Simulation summary

Calculations on HgCdO2 (C2/m) with HSE (remark: or more) yield a minimum same-k energy spacing from the lowest conduction band to the next near the conduction band minimum in HSE06 of 3 eV.

Calculations on cassiterite (SnO2) with HSE (remark: or more) yield a minimum same-k energy spacing from the lowest conduction band to the next near the conduction band minimum in HSE06 of 3 eV and a min[E_CB2(k) − E_CB1(k)] for k near the CBM (HSE06, up to 5 eV) of 5.00 eV.

With HSE, we obtain for cubic SnBaO3 (remark: or more) a minimum same-k energy spacing from the lowest conduction band to the next near the conduction band minimum in HSE06 of 3 eV.

Calculations on spinel Ga2ZnO4 with HSE (remark: or more) yield a minimum same-k energy spacing from the lowest conduction band to the next near the conduction band minimum in HSE06 of 3 eV.

With HSE, we obtain for CsCl-type MgO (remark: or more) a minimum same-k energy spacing from the lowest conduction band to the next near the conduction band minimum in HSE06 of 3 eV and a min[E_CB2(k) − E_CB1(k)] for k near the CBM (HSE06, up to 5 eV) of 5.00 eV.

Calculations on Cd2MgO3 (P-3m1, #164) with HSE (remark: or more) yield a minimum same-k energy spacing from the lowest conduction band to the next near the conduction band minimum in HSE06 of 3 eV.

With HSE, we obtain for InBiO4 (Cmmm, #65) (remark: or more) a minimum same-k energy spacing from the lowest conduction band to the next near the conduction band minimum in HSE06 of 3 eV and a min[E_CB2(k) − E_CB1(k)] for k near the CBM (HSE06, up to 5 eV) of 5.00 eV.

Calculations on thortveitite-type In2Si2O7 (carriers: electrons) with HSE (remark: or more) yield a minimum same-k energy spacing from the lowest conduction band to the next near the conduction band minimum in HSE06 of 3 eV.

Calculations on ZnCd2O3 (Imm2, #44) with HSE (remark: or more) yield a minimum same-k energy spacing from the lowest conduction band to the next near the conduction band minimum in HSE06 of 3 eV and a min[E_CB2(k) − E_CB1(k)] for k near the CBM (HSE06, up to 5 eV) of 5.00 eV.

Calculations on SnMg2GeP4 (I-4, #82) (carriers: electrons) with HSE yield a minimum same-k energy spacing from the lowest conduction band to the next near the conduction band minimum in HSE06 of 0.13 eV and a min[E_CB2(k) − E_CB1(k)] for k near the CBM (HSE06, up to 5 eV) of 0.13 eV.

With HSE, we obtain for ZnMgO2 (Pna2_1, #33) (remark: or more) a minimum same-k energy spacing from the lowest conduction band to the next near the conduction band minimum in HSE06 of 3 eV.